DFT results

[r2SCAN+rVV10] K adatom defect in free-standing monolayer phosphorene (remark: depends on the cell's size; a carrier spreads over the cell; not checked against measurements): defect formation energy in the neutral charge state, with the K chemical potential set by bcc K = -1.10 eV
[r2SCAN ΔSCF on HSE06 geometries] (001)Si/SiO2 structure (model no. 2), Si atom (bonded to 3 O at 1.63 to 1.66 Å and 1 Si at 2.42 Å; 0.0 Å from the defect's centre; at the interface) at a Si dangling bond (backed by two O and one Si) (charge +1; at the interface) in a stack (remark: atoms' shifts narrowly missed their lab check; one small model of the interface; the defect has rebonded away from its first site; the frozen core made Si's shifts 12% too large in test molecules): ΔEB(Si 2p) relative to the same atom in the defect-free system = 0.97 eV
[CCSD(T) with measured sublimation enthalpies] heterogeneous reaction Ir(CH2CHCH2)3(gas) + 9 NH3(gas) → Ir(solid) + 9 HCN(gas) + 33/2 H2(gas): 298 K reaction enthalpy = 14.18 eV
[harmonic transition-state theory on RPBE//rev-vdW-DF2] the reaction PtI2* → PtI* + I* on Si-terminated PtSi(011) (axes b < a < c): lg(k_fwd/s⁻¹) at 200 °C = 10.7, lg(k_fwd/s⁻¹) at 300 °C = 11.0, lg(k_fwd/s⁻¹) at 400 °C = 11.2, 300 °C reverse rate constant per site at unit coverages, log10(k/s⁻¹) = 6.6
[DFT (PBEsol)] GaN [P63mc, #186], ordered alloy with aluminum at a site fraction x = 1/4 on the gallium sublattice, hexagonal wurtzite, P3m1-symmetric Ga3AlN4 cell with no net charge, containing pure Al (0001) atomic layers, stretched along [0001], free of lateral and shear stress: true stress in tension at 1% strain = 3.45 GPa, true stress in tension at 2.5% strain = 8.60 GPa, true stress in tension at 5% strain = 16.9 GPa, true stress in tension at 7.5% strain = 24.3 GPa, true stress in tension at 10% strain = 30.4 GPa, true stress in tension at 12.5% strain = 34.4 GPa
[detailed balance with unit sticking on r2SCAN+rVV10//rev-vdW-DF2] CH3Cl* on the Si-terminated RhSi(011) surface (MnP structure type, axes b < a < c) (remark: the same calculation in rev-vdW-DF2 missed its lab check on binding energies): log10 of the desorption rate constant in s⁻¹ at 200 °C = 9.9, log10 of the desorption rate constant in s⁻¹ at 300 °C = 10.6, log10 of the desorption rate constant in s⁻¹ at 400 °C = 11.1
[ωB97M-V//r2SCAN+rVV10] hydroxylated m-HfO2(-111) (2.3 terminal OH/nm², 2.3 bridging OH/nm², 2.3 H2O/nm²), etch step *Hf + *OH + HF(g) + NH3(g) → *Hf-F + H2O(g) + NH3(g) (HF turning OH into H2O, with NH3 as the proton's relay), 1.31 nm² surface cell (remark: not checked against measurements; a higher saddle may lie on the way; the product is barely a minimum; the saddle covers only a later part of the step; the saddle covers only part of the step): reverse activation barrier relative to the adsorbed products = 0.05 eV
[HSE06 on r2SCAN+rVV10 geometries] halite-structured Al0.67Sc0.33N with a cation-site Be occupancy of 12.5% and compensating nitrogen vacancies making up 4.17% of the N sublattice, relaxed lattice parameters and positions (zero stress), one Al26Sc16Be6N46 SQS, no configurational averaging (remark: this method missed its lab check): calculated band gap (counting any defect levels) = 2.7 eV